Simulation summary

According to GGA-PBEsol, MgO₃Zn₂ (space group P3m1) (+2% biaxial strain in the (0001) plane) has a lowest zone-center optical phonon frequency (negative if imaginary) of 79.87 cm-1, a directionally averaged lattice thermal conductivity κL at 300 K of 31.85 W/m·K, a basal-plane (⊥ c) lattice thermal conductivity at T = 300 K of 35.25 W/m·K, a κL along the c axis at 300 K of 25.03 W/m·K and an average lattice thermal conductivity of the isotopically pure crystal at 300 K of 33.98 W/m·K.
At the PET-MAD-S 1.6 (machine-learned potential) level, AlGaNb₂O₈ (space group Cm) shows a lowest zone-center optical phonon frequency (negative if imaginary) of 113.7 cm-1.
At the HSE06 level, KLaGeF6 (space group P3) shows a lowest zone-center optical phonon frequency (negative if imaginary) of 43.33 cm-1.
At the GGA-PBEsol level, AsInN₂Ti₄ (space group P6̄m2) shows a lowest zone-center optical phonon frequency (negative if imaginary) of 78.29 cm-1, a ρph(300 K) in the ab plane of 37.74 μΩ·cm, a ρph(300 K) along c of 40.53 μΩ·cm, an electron-phonon coupling strength λ of 0.277 and an electron mean free path at 300 K of 6.688 nm.
At the r2SCAN+rVV10 level, Ti2S2SeTe (space group P3m1) shows a lowest zone-center optical phonon frequency (negative if imaginary) of 27.33 cm-1.
According to vdW-DF3-opt1, As₂In₅NP₂ (space group R3m) (-2.4% biaxial strain in the (0001) plane) has a lowest zone-center optical phonon frequency (negative if imaginary) of 28.87 cm-1.
At the Stillinger-Weber (force field) level, SSeZn₂ (space group P4̄m2) (at 3 GPa) shows a lowest zone-center optical phonon frequency (negative if imaginary) of 78.09 cm-1.
At the HSE06 level, Ba₂CoO₂Se₂Zn (space group P3m1) (on the lattice of Sr2CoZnO2Se2) shows a lowest zone-center optical phonon frequency (negative if imaginary) of 61.72 cm-1.
At the r²SCAN level, CuGaMgPt (space group F4̄3m) shows a lowest zone-center optical phonon frequency (negative if imaginary) of 94.64 cm-1.
At the r²SCAN level, Au₆CuPdSc₄ (space group I4mm) shows a lowest zone-center optical phonon frequency (negative if imaginary) of 46.79 cm-1.
At the r2SCAN+D3(BJ) level, S₂Sb (space group C2/m) (+1% biaxial strain in the (001) plane) shows a lowest zone-center optical phonon frequency (negative if imaginary) of 21.15 cm-1.
At the Stillinger-Weber (force field) level, CdHgSTe (space group R3m) (-3.6% biaxial strain in the (10-10) plane) shows a lowest zone-center optical phonon frequency (negative if imaginary) of 31.44 cm-1.